First-principles data

According to r2SCAN+rVV10, the reaction BH3(g) → BH2* + H* (dissociative adsorption) at the two atoms of one dimer (bare Si and bare Si) on clean Si(001)-2×1, strained by +3.0% in its plane (2.51 nm² cell) (remark: not checked against measurements) has an adsorption energy of the reactant before it reacts (negative values mean binding) of -2.27 eV and a reaction energy ΔE, separated reactants → product of -2.22 eV.
According to r2SCAN+rVV10, the reaction O-H* + TiCl4 → O-TiCl3* + HCl (first ligand exchange) on amorphous Ta₂O₅ with 4.7 OH/nm² (slab model with a 1.27 nm² lateral cell) (remark: not checked against measurements; one patch of a glass that a learned potential made) has an adsorption energy of the reactant before it reacts (negative values mean binding) of -1.23 eV, an energy of the separated products relative to the separated reactants of -0.62 eV, an energy of the separated products relative to the separated reactants, at the best site found of -0.94 eV, a reaction energy ΔE, separated reactants → adsorbed products (before desorption) of -1.10 eV and an energy required to desorb the gaseous product of 0.47 eV.
At the rev-vdW-DF2//r2SCAN+rVV10 level, the etch step (*O)3SiF + HF(g) → (*O)2SiF2 + *OH (HF breaking the Si-O back bond) on α-cristobalite SiO2(101) with 4.9 single silanols per nm² (1.63 nm² cell) (remark: not checked against measurements) shows a ΔE_ads before reaction (negative if bound) of -0.62 eV, a ΔE_rxn (separated reactants → product) of 0.24 eV and an energy change of reaction from isolated reactants to product, best site found of -0.35 eV.
According to rev-vdW-DF2//r2SCAN+rVV10, the reaction SiHCl3(g) → SiCl3* + H* (dissociative adsorption) at two bonded surface atoms (bare Ge and bare Ge) on otherwise H-passivated Ge(110) surface (slab model with a 1.36 nm² lateral cell) (remark: not checked against measurements) has an adsorption energy of the reactant before it reacts (negative values mean binding) of -0.36 eV and a reaction energy ΔE, separated reactants → product of -1.21 eV.
At the HSE06-D3(BJ)//r2SCAN+rVV10 level, the reaction O-InMe2* + H2O → O-InMe(OH)* + CH4 (co-reactant's ligand exchange; following O-H* + InMe3 → O-InMe2* + CH4; the grafted In is bonded to one O and one OH of the surface) on hydroxylated In₂O₃ (bixbyite) (111), 3.4 bridging OH/nm^2 (slab model with a 1.78 nm² lateral cell) (remark: not checked against measurements) shows an adsorption energy of the reactant before it reacts (negative values mean binding) of -1.05 eV, an energy of the separated products relative to the separated reactants of -0.85 eV, a reaction energy ΔE, separated reactants → adsorbed products (before desorption) of -1.07 eV and an energy required to desorb the gaseous product of 0.22 eV.
At the ωB97M-V//r2SCAN+rVV10 level, the reaction O-H* + SnBr4 → O-SnBr3* + HBr (first ligand exchange) on hydroxylated β-Ga₂O₃(010) with a terminal-OH coverage of 5.8 per nm² and a bridging-OH coverage of 5.8 per nm² (slab model with a 1.37 nm² lateral cell) (remark: not checked against measurements) shows an adsorption energy of the reactant before it reacts (negative values mean binding) of -1.63 eV, an energy of the separated products relative to the separated reactants of 0.02 eV, an energy of the separated products relative to the separated reactants, at the best site found of -1.01 eV, a reaction energy ΔE, separated reactants → adsorbed products (before desorption) of -0.37 eV and an energy required to desorb the gaseous product of 0.39 eV.
According to ωB97M-V//r2SCAN+rVV10, the reaction In(CH3)3(g) + H* → In(CH3)2* + CH4(g) (exchange with a surface group; the molecule's C atom bonds to the surface group's H atom, and the rest of the molecule stays on the surface) at a surface N atom on H-covered GaN(000-1) (H on three top atoms in four, 1.05 nm² cell) (remark: not checked against measurements) has an adsorption energy of the reactant before it reacts (negative values mean binding) of -1.87 eV, an energy of the separated products relative to the separated reactants of -1.28 eV, a reaction energy ΔE, separated reactants → adsorbed products (before desorption) of -1.51 eV and an energy required to desorb the gaseous product of 0.23 eV.
According to r2SCAN+rVV10, the etch step (*Ge)(*GeCl)(*Si)SiCl + HCl(g) → (*GeCl)(*Si)SiCl2 + *GeH (HCl breaking the Si-Ge back bond) on Si₀.₅Ge₀.₅(100)-(2×1), with one Cl on each dimer atom (periodic surface cell, 1.22 nm² in area) (remark: not checked against measurements; one random arrangement of the alloy) has a ΔE_ads before reaction (negative if bound) of -0.17 eV and a ΔE_rxn (separated reactants → product) of 0.20 eV.
According to HSE06-D3(BJ)//r2SCAN+rVV10 with a CCSD(T) cluster correction, the reaction N-H* + SiH3(NMe2) → N-SiH3* + HNMe2 (first ligand exchange) on β-Si₃N₄(0001) slab with 6.0 NH₂ and 6.0 NH surface sites per nm² (simulation box cross-sectional area: 1.50 nm2) (remark: not checked against measurements) has a ΔE_ads of the pre-reaction complex (negative when bound) of -0.42 eV, a reaction energy with reactants and products at infinite separation of -0.42 eV, a ΔE (separated reactants → adsorbed products, before desorption) of -0.67 eV and a ΔE_des (gaseous product) of 0.25 eV.
According to r2SCAN+rVV10, the reaction EtSH → SEt* + H* (dissociative adsorption) on bare Cu(111) (0.88 nm² cell) (remark: not checked against measurements) has an adsorption energy of the reactant before it reacts (negative values mean binding) of -0.92 eV, a reaction energy ΔE, separated reactants → product of -1.58 eV and a product energy referenced to the separated reactants, at the energetically preferred site found of -1.72 eV.
At the HSE06-D3(BJ)//r2SCAN+rVV10 level, the etch step Cl2(g) → Cl (on 1 Hf and 1 O) + Cl (on 2 Hf) (Cl2 breaking its Cl-Cl bond) on bare (001) surface of monoclinic HfO₂ (periodic surface cell, 1.06 nm² in area) (remark: not checked against measurements; the surface is metastable, as it has a lower form) shows a ΔE_ads before reaction (negative if bound) of -0.70 eV and a ΔE_rxn (separated reactants → product) of -2.00 eV.
According to RPBE//r2SCAN+rVV10, the reaction O-SiMe3* + TiCl4 → O-TiCl3* + SiMe3Cl (inhibitor's displacement; following O-H* + SiMe3(NMe2) → O-SiMe3* + HNMe2; the grafted Si is bonded to one O of the surface) on α-phase Al₂O₃(0001) surface after hydroxylation, with an areal density of bridging OH of 15.3 nm⁻² (slab model with a 1.37 nm² lateral cell) (remark: not checked against measurements) has an adsorption energy of the reactant before it reacts (negative values mean binding) of 0.29 eV and an energy of the separated products relative to the separated reactants, at the best site found of -1.09 eV.
At the RPBE//r2SCAN+rVV10 level, the reaction Ge2H6(g) → GeH3* + GeH3* (dissociative adsorption; GeH3 goes to the Si atom and GeH3 to the C atom) at the two atoms of one dimer (bare Si and bare C) on Si(001)-(2×1):H surface, apart from the reacting sites (slab model with a 2.36 nm² lateral cell) (remark: not checked against measurements) shows an adsorption energy of the reactant before it reacts (negative values mean binding) of 0.21 eV and a product energy referenced to the separated reactants, at the energetically preferred site found of -1.29 eV.
At the RPBE//r2SCAN+rVV10 level, the reaction SiH3CH3(g) → SiH2CH3* + H* (dissociative adsorption; SiH2CH3 goes to the Sn atom and H to the Si atom) at the two atoms of one dimer (bare Si and bare Sn) on clean Si(001)-(2×1) (slab model with a 2.36 nm² lateral cell) (remark: not checked against measurements) shows an adsorption energy of the reactant before it reacts (negative values mean binding) of -0.08 eV and a product energy referenced to the separated reactants, at the energetically preferred site found of -0.99 eV.